Computed values

We ran ωB97M-V/SMD//B3LYP-D4 with no outer waters on [Fe(NH₂OH)₃(H₂O)₃]³⁺ in aqueous solution (octahedral, sextet, ligand bound by 3 O on N, protonated at amine N ×3; ligand, in any protonation state: hydroxylamine) and found that its IAO charge on Fe is 1.90 e, its average NH₂OH ligand charge (IAO) is 0.25 e, its mean IAO partial charge on the H₂O ligands is 0.12 e, its highest IAO charge on any H atom is 0.447 e and its atomic spin population of iron is 4.30.
When the aqueous [Fe(C₂H₃O₂)(H₂O)₅]²⁺ ion (octahedral, sextet, ligand bound by 1 carboxyl O; ligand, in any protonation state: acetate) is calculated with ωB97M-V/SMD//B3LYP-D4 with no outer waters, the IAO charge on Fe is 1.97 e, the intrinsic atomic orbital charge on the acetate ligand is -0.58 e, the mean IAO partial charge on the H₂O ligands is 0.12 e, the highest IAO charge on any H atom is 0.455 e and the atomic spin population of iron is 4.37.